DFT results

A sheet of Sb2Te3 (R-3m) (3-layer-thick film) was studied in r2SCAN+D4, where its conduction band minimum below the vacuum level equals 4.3 eV.
Within r2SCAN meta-GGA, TaW(110) (Pm-3m) (thickness t = 9.2 Å) (remark: doubtful: it includes the strain energy of another functional's geometry) is found to have a γ_surf of 3.1 J m⁻².